According to SevenNet-l3i5 (machine-learned potential), a neutral Ge-on-Si antisite defect (site 2 of 3) in Si5C2Ge3 in C2, monoclinic (30-atom cell, from the pure elements) has a formation energy of -0.08 eV. At the PBE level, a neutral S-on-Se antisite in Pb2SSe in P3m1 (36-atom cell, from the pure elements) (remark: doubtful: it includes the strain energy of another functional's geometry) shows a formation energy of -0.33 eV. According to r²SCAN, the neutral Ti vacancy (next to 5 S and 1 Se) in a sheet of Ti3S5Se (27-atom cell, from the pure elements) has a formation energy of 6.32 eV. According to PBE+D3(BJ), a neutral Se-on-Sn antisite defect (next to 6 Se) in SnSSe in P3m1, trigonal (36-atom cell, from the pure elements) has a formation energy of 1.46 eV.